compound  space group  theory  first-neighbor distance r(V–O) [Å]  first-neighbor distance r(Ca–O) [Å]  first-neighbor distance r(K–O) [Å]
K3CaV2O8  C2/m  r²SCAN  1.69  2.31  2.59